DFT results

Crystal  System  Method  Remark  BE(O 1s) relative to E_vac of the surface prior to adsorption (single-line experimental calibration) [eV]  O 1s CLS relative to the substrate component [eV]
SiO2(101) (α-cristobalite, single SiOH: 4.9 nm⁻²)  O atom (in a molecule with no bond to the surface; bonded to H and P; donating an H bond to O; one of 2 alike) of intact adsorbed BuPO3H2, adsorbed at a surface density of 0.61 × 10¹⁴ per cm²  PBEsol ΔSCF on r2SCAN+rVV10 geometries  its lab check passed, but had no case like this  538.60  0.65